* Al(NMe2)3 adsorbed on Si(100)-(2×1), with one OH and one H on each dimer, and every OH on the same side of the row, coverage 0.85 per nm², intact: rev-vdW-DF2//r2SCAN+rVV10 (remark: not checked against measurements; counts from the monomer, though the vapour can be largely dimers; at best metastable, as a reacted form is lower in r2SCAN+rVV10) adsorption energy (negative if bound) -1.42 eV
* EtCOOH adsorbed on bare Ge(100), with buckled dimers (p(2×2)), coverage 0.78 per nm², intact: r2SCAN+rVV10 (remark: this method missed its lab check) adsorption energy (negative if bound) -1.06 eV
* N<sub>2</sub>O(ads) on surface-fluorinated α-phase Al<sub>2</sub>O<sub>3</sub>(0001) with 15.3 bridging F per 100 Å², coverage 0.73 per nm², intact: HSE06-D3//r2SCAN+rVV10 (remark: not checked against measurements) adsorption energy (negative if bound) -0.18 eV
* SiH2(NHtBu)2 adsorbed on hydroxylated monoclinic ZrO2(-111), with 4.5 bridging OH per nm², coverage 0.75 per nm², intact: r2SCAN+rVV10 (remark: not checked against measurements; a bond of the surface opens) adsorption energy (negative if bound) -1.86 eV
* HfCl4 adsorbed on bare hexagonal La2O3(0001), coverage 0.83 per nm², intact: RPA+rSE@PBEsol//r2SCAN+rVV10 (remark: not checked against measurements) adsorption energy (negative if bound) -2.68 eV
* Hf(OMe)4 adsorbed on Ru(0001), with a quarter layer of O in hcp hollows (2×2), coverage 0.99 per nm², intact: rev-vdW-DF2 (remark: not checked against measurements; counts from the monomer, though the vapour can be largely dimers) adsorption energy (negative if bound) -2.41 eV
* BuSH adsorbed on β-Si3N4(0001) with 6.0 F and 6.0 NH per nm², coverage 0.67 per nm², intact: rev-vdW-DF2//r2SCAN+rVV10 (remark: not checked against measurements) adsorption energy (negative if bound) -0.48 eV
* CF<sub>3</sub>COOH adsorbed on the clean anatase TiO<sub>2</sub>(101) surface, coverage 0.86 per nm², intact: RPBE-D3//r2SCAN+rVV10 (remark: not checked against measurements) adsorption energy (negative if bound) -0.91 eV
* CH<sub>3</sub>* on F-precovered Mo(110), 10.7 F nm⁻², 1.12 nm² cell: r2SCAN+rVV10//rev-vdW-DF2 (remark: the same calculation in rev-vdW-DF2 missed its lab check on clean surfaces; the layer has a lower arrangement that the search missed) adsorption energy (negative if bound) -2.32 eV, change in adsorption energy from the clean surface (positive if weaker) 0.33 eV
* tBuCOOH adsorbed on amorphous SiO2 with 4.1 Si-CH3 per nm², coverage 0.69 per nm², intact: HSE06-D3//r2SCAN+rVV10 (remark: not checked against measurements; one small patch, and a learned potential made the glass; at best metastable, as a reacted form is lower in r2SCAN+rVV10) adsorption energy (negative if bound) -0.62 eV
* tBuNH2 adsorbed on bare Cu(111), coverage 1.14 per nm², intact: rev-vdW-DF2 (remark: the same calculation in r2SCAN+rVV10 missed its lab check) adsorption energy (negative if bound) -0.91 eV
* EtSH adsorbed on fluorinated monoclinic HfO2(-111), with 18.3 F per nm², coverage 0.76 per nm², intact: rev-vdW-DF2//r2SCAN+rVV10 (remark: not checked against measurements; the surface is metastable, as it has a lower form; a bond of the surface opens) adsorption energy (negative if bound) -0.77 eV
* AlCl3 on the (110) surface of tungsten: rev-vdW-DF2 (remark: this method missed its lab check; some starts fell apart, so it may be short-lived) adsorption energy (negative if bound) -2.45 eV, formation energy (against Al(s), HCl(g) and H2(g)) -5.46 eV
* H<sub>2</sub>S on unpassivated, bare Au(111), coverage 0.86 per nm², intact: r2SCAN+rVV10 (remark: this method missed its lab check; the real surface's reconstruction is left out) adsorption energy (negative if bound) -0.52 eV
* H<sub>2</sub>Se on a suspended single layer of MoS<sub>2</sub>, coverage 0.72 per nm², intact: r2SCAN+rVV10 (remark: not checked against measurements) adsorption energy (negative if bound) -0.19 eV
* ZnEt2 adsorbed on bare bixbyite In2O3(111), coverage 0.56 per nm², intact: rev-vdW-DF2//r2SCAN+rVV10 (remark: not checked against measurements; at best metastable, as a reacted form is lower in r2SCAN+rVV10) adsorption energy (negative if bound) -0.93 eV